Pb$_{3}$Sn$_{2}$SeTe$_{4}$ [Imm2, No. 44] was studied in DFT-r2SCAN, where its calculated lowest direct band-gap energy E$_{dir}$ equals 0.462 eV.
Within DFT-HSE06, HfGeS4 [I41/a] is found to have a calculated lowest direct band-gap energy E$_{dir}$ of 1.441 eV.
Within HSE12s, Cs$_{2}$RbKCd$_{4}$P$_{4}$ [C2/m, No. 12] (biaxially strained by +2% in the (010) plane) is found to have a calculated lowest direct band-gap energy E$_{dir}$ of 0.814 eV.
Within DFT-HSE06, tetraindium tritelluride (In$_{4}$Te$_{3}$) [Pnnm, No. 58] is found to have a calculated lowest direct band-gap energy E$_{dir}$ of 0.519 eV. In the lab, it shows a band gap of 0.48 eV (In4Se3 type, orthorhombic, direct).
Sr$_{2}$CaIn$_{2}$As$_{4}$ [C2/m, No. 12] was studied in DFT-HSE06, where its calculated lowest direct band-gap energy E$_{dir}$ equals 0.951 eV.
indium pyrosilicate (In$_{2}$Si$_{2}$O$_{7}$) [P2$_{1}$/m, No. 11] (-0.75% [100] uniaxial strain) was studied in DFT-HSE06, where its calculated lowest direct band-gap energy E$_{dir}$ equals 4.391 eV.
Within mTASK, SnBiTe3 [P-31m] is found to have a calculated lowest direct band-gap energy E$_{dir}$ of 0.698 eV.
AgAuN$_{2}$O$_{6}$ [P2, No. 3] (P = 4 GPa) was studied in sX-LDA, where its calculated lowest direct band-gap energy E$_{dir}$ equals 2.890 eV.
Within PBEsol+D3(BJ), Al6NP4As [P3m1] (at 2 GPa) is found to have a calculated lowest direct band-gap energy E$_{dir}$ of 0.252 eV.
GeSiO$_{4}$ [I4$_{1}$md, No. 109] (biaxially strained by -3% in the (001) plane) was studied in r2SCAN0, where its calculated lowest direct band-gap energy E$_{dir}$ equals 7.024 eV.
Within DFT-PBEsol, Ga$_{4}$Al$_{3}$As$_{7}$ [R3, No. 146] is found to have a calculated lowest direct band-gap energy E$_{dir}$ of 1.057 eV.
Within DFT-HSE06, AgZnAsO4 [I-4] is found to have a calculated lowest direct band-gap energy E$_{dir}$ of 3.385 eV.
Within DSH, InBiSe$_{2}$ [R3m, No. 160] (+0.5% [1$\bar{1}$00] uniaxial strain) (remark: doubtful: the k-points may have missed a band edge, or a crossing of bands) is found to have a calculated lowest direct band-gap energy E$_{dir}$ of 0.605 eV.
C$_{2}$Br$_{3}$N [P2$_{1}$/c, No. 14] (P = 1.5 GPa) was studied in DFT (LDA), where its calculated lowest direct band-gap energy E$_{dir}$ equals 2.963 eV.
KAlSe2 [I4/mcm] (-2.4% biaxial strain in the (001) plane) was studied in B3LYP, where its calculated lowest direct band-gap energy E$_{dir}$ equals 4.461 eV and its median optical transition energy equals 7.492 eV.
Within DFT-PBEsol, Mg3MoN4 [Pmn21] (+1.5% biaxial strain in the (010) plane) is found to have a calculated lowest direct band-gap energy E$_{dir}$ of 3.164 eV.